Calculated properties

bare Pt(111) versus amorphous SiO2 with 4.1 OH per nm², initial uptake of MoOCl4 with no inhibitor, precursor at 10 Pa
functional: transition-state theory on optB88-vdW//r²SCAN+rVV10 (no better than guessing on published processes)
remark: r2SCAN+rVV10 missed its lab check on sticking probabilities; first steps on ideal surfaces, not a film's selectivity; one patch of a glass that a learned potential made; the limits are for a further step that takes 1 s or no time; the slab has a lower form; this approach missed its lab check on selectivity; uptake on Pt(111) may be too high
lower bound on log10(r_uptake on Pt(111) / r_uptake on SiO2) at 400 °C: -0.6
lower bound on log10(r_uptake on Pt(111) / r_uptake on SiO2) at 550 °C: -2.7
upper bound for the uptake rate on Pt(111) relative to that on SiO2, as log10, at 400 °C: 1.9
upper bound for the uptake rate on Pt(111) relative to that on SiO2, as log10, at 550 °C: 2.4